Simulation summary

## Sc2AsSb [P4/mmm], (110) surface, 11.2 Å film
WC results
remark: doubtful: it includes the strain energy of another functional's geometry
E_surf: 0.6 J/m^2

## CaPtP [P-6m2], (11-20) surface, 16.1 Å film
SevenNet-l3i5 (machine-learned potential) results
E_surf: 0.9 J/m^2

## eta-TiNi3, (0001)-oriented surface, 10.3 Å film
r2SCAN results
E_surf: 2.4 J/m^2

## tetragonal CaPdGa2Ge [I4mm], (100)-oriented surface, 8.2 Å film
LDA results
remark: doubtful: it includes the strain energy of another functional's geometry
E_surf: 1.1 J/m^2

## KInSe [Cmcm], (001) surface, 13.0 Å film
r2SCAN results
E_surf: 0.4 J/m^2

## ZrAuIn [P-62m], (10-10) surface, 6.2 Å film
LDA results
remark: doubtful: it includes the strain energy of another functional's geometry
E_surf: 1.9 J/m^2

## monoclinic Ba2CaNbO6 [C2/m], (010)-oriented surface, 8.9 Å film
PBEsol results
E_surf: 1.0 J/m^2

## orthorhombic RbLiO [Pnma], (110)-oriented surface, 9.2 Å film
WC results
remark: doubtful: it includes the strain energy of another functional's geometry
E_surf: 0.7 J/m^2

## orthorhombic CaRhBi [Pnma], (100)-oriented surface, 7.3 Å film
r2SCAN results
E_surf: 0.8 J/m^2

## rhombohedral Pt4Cu [R-3m], (10-11)-oriented surface, 7.1 Å film
PET-OMat-S (machine-learned potential) results
E_surf: 1.9 J/m^2

## hexagonal TaRh3 [P6_3/mmc], (0001)-oriented surface, 11.0 Å film
PET-MAD-S 1.6 (machine-learned potential) results
E_surf: 2.6 J/m^2

## tetragonal Y5SiSe4 [I4/m], (100)-oriented surface, 13.6 Å film
LDA results
remark: doubtful: it includes the strain energy of another functional's geometry
E_surf: 1.2 J/m^2

## tetragonal SrHfIr2Al [I-4m2], (100)-oriented surface, 8.5 Å film
optB88-vdW results
remark: doubtful: it includes the strain energy of another functional's geometry
E_surf: 1.7 J/m^2

## Zr2Co3Al [P63/mmc], (10-10) surface, 13.1 Å film
PET-OMat-S (machine-learned potential) results
E_surf: 2.1 J/m^2

## orthorhombic NiV2O6 [Amm2], (010)-oriented surface, 5.3 Å film
r2SCAN+rVV10 results
E_surf: 0.6 J/m^2

## MgHf2O5 [Cmcm], (001) surface, 15.5 Å film
r2SCAN results
E_surf: 1.9 J/m^2

## tetragonal Mg5Au3 [I4/mcm], (100)-oriented surface, 10.6 Å film
LDA results
remark: doubtful: it includes the strain energy of another functional's geometry
E_surf: 1.2 J/m^2

## tetragonal Ta2MoSi2 [P4/mbm], (100)-oriented surface, 13.1 Å film
HSE06 results
remark: doubtful: it includes the strain energy of another functional's geometry
E_surf: 2.6 J/m^2

## La2GaTe [Cmcm], (001) surface, 13.1 Å film
mBEEF results
remark: doubtful: it includes the strain energy of another functional's geometry
E_surf: 0.8 J/m^2

## trigonal CeTi2O6 [P-31m], (11-20)-oriented surface, 5.1 Å film
MACE-MPA-0 (machine-learned potential) results
E_surf: 0.7 J/m^2

## orthorhombic FeNi5 [Cmmm], (010)-oriented surface, 20.8 Å film
LDA results
remark: doubtful: it includes the strain energy of another functional's geometry
E_surf: 3.2 J/m^2

## monoclinic RuAsTe [P2_1/c], (001)-oriented surface, 11.7 Å film
optB88-vdW results
remark: doubtful: it includes the strain energy of another functional's geometry
E_surf: 1.2 J/m^2

## orthorhombic InGaNAs [Pmc2_1], (110)-oriented surface, 13.2 Å film
r2SCAN+D4 results
E_surf: 0.8 J/m^2

## hexagonal ScTi3In3 [P6_3/m], (10-10)-oriented surface, 14.2 Å film
r2SCAN results
E_surf: 1.8 J/m^2

## tetragonal RbLiZnO2 [I-4m2], (100)-oriented surface, 7.0 Å film
HSE06 results
E_surf: 0.6 J/m^2

## VIrAl2 [Fm-3m], (110) surface, 4.3 Å film
MACE-MPA-0 (machine-learned potential) results
E_surf: 1.7 J/m^2

## orthorhombic TaV2Si6 [C222], (001)-oriented surface, 12.8 Å film
r2SCAN+SOC results
E_surf: 2.3 J/m^2

## hexagonal LaYNi4Sn2 [P-6m2], (11-20)-oriented surface, 4.3 Å film
r2SCAN results
E_surf: 1.2 J/m^2

## rhombohedral BaTiF6 [R-3m], (11-20)-oriented surface, 11.1 Å film
r2SCAN+D3(BJ)+SOC results
remark: doubtful: it includes the strain energy of another functional's geometry
E_surf: 0.4 J/m^2

## Ni2CuSn4 [R-3m], (10-11) surface, 10.7 Å film
LDA results
E_surf: 1.2 J/m^2

## trigonal RbNaPb2As2 [P3m1], (11-20)-oriented surface, 8.5 Å film
PBEsol results
E_surf: 0.4 J/m^2

## Ca3Hf2TaN6 [C2/m], (100) surface, 13.9 Å film
PET-OMat-S (machine-learned potential) results
E_surf: 0.9 J/m^2